At the HSE06 with spin-orbit coupling where it matters, at 300 K level, tetragonal ordered Mg$_{0.5}$Hg$_{0.5}$Te (I$\bar{4}$2d, No. 122) shows a density-of-states mass of the electrons in HSE06 of 0.12 mₑ.

At the HSE06 with spin-orbit coupling where it matters, at 300 K level, orthorhombic ordered Mg$_{0.25}$Hg$_{0.5}$Zn$_{0.25}$S (Pmn2$_{1}$, No. 31) (carriers: electrons) shows a density-of-states mass of the electrons in HSE06 of 0.18 mₑ.

At the HSE06 with spin-orbit coupling where it matters, at 300 K level, tetragonal AlTe$_{2}$Br$_{4}$ (I4/mmm, No. 139) (carriers: electrons) shows a density-of-states mass of the electrons in HSE06 of 2.49 mₑ.

According to HSE06 with spin-orbit coupling where it matters, at 300 K, rhombohedral BiMgZnInO$_{6}$ (R3, No. 146) (carriers: electrons) has a density-of-states mass of the electrons in HSE06 of 0.28 mₑ.

At the HSE06 with spin-orbit coupling where it matters, at 300 K level, InGa3O6 (P-1) shows a density-of-states mass of the electrons in HSE06 of 0.26 mₑ.